First-principles data

Q: What does HSE06 give for an O vacancy paired with a Ca dopant on a Hf site in m-HfO₂ (O sublattice position coordinated by 3 Hf atoms, mean separation 2.08 Å, total spin magnetization 0 μB (charge state +2), 1 μB (charge state +1), metastable state of the +1 defect) (remark: one charge is never the lowest (negative U); the host also self-traps holes; such barriers missed their lab check, and real ones can be far lower)?
A: The classical activation energy for hole capture at charge +1, from the CC diagram is 1.74 eV and the Marcus activation energy for hole capture by the defect in charge state +1 is 1.62 eV.